ordered Ge<sub>0.5</sub>SiSn<sub>0.5</sub>C (space group P3m1, #156), B-on-C substitution (B<sub>C</sub>) (site 4 of 4), 1 in 12
functional: PBE
density of states within about 0.4 eV of the Fermi level: 0.068 states/eV per atom

rutile VO<sub>2</sub>
functional: PBE
density of states within about 0.4 eV of the Fermi level: 0.541 states/eV per atom
spin polarisation near the Fermi level: 85.02 %
largest spin moment on one atom: 0.833 μB

BiV<sub>3</sub>Sb (space group R-3m, #166)
functional: optB86b-vdW
density of states within about 0.4 eV of the Fermi level: 0.918 states/eV per atom

Ir<sub>3</sub>RuO<sub>8</sub> (space group Cmmm, #65), Sb-on-Ir substitution (Sb<sub>Ir</sub>) (site 2 of 2), 1 in 6
functional: PBE
density of states within about 0.4 eV of the Fermi level: 0.452 states/eV per atom